Simulation summary

| compound | symmetry | theory | remark | formation energy per atom [eV atom⁻¹] |
|---|---|---|---|---|
| YScTaNbO8 | P2 | MACE-MPA-0 (machine-learned potential) | - | -3.30 |
| SnCdHg2Se4 | I-42m, #121 | SCAN | doubtful: it includes the strain energy of another functional's geometry | -0.27 |
| Al5P2As3 | C2 | BEEF-vdW | doubtful: it includes the strain energy of another functional's geometry | -0.54 |
| HfTa5W6 | Immm, #71 | PET-OMat-S (machine-learned potential) | - | -0.04 |